According to DD-RSH-CAM, AlGa₃Zn₂O₈ (No. 166) (+3% biaxial strain in the (0001) plane, other dimensions held) has a computed direct gap Eg,dir of 5.848 eV.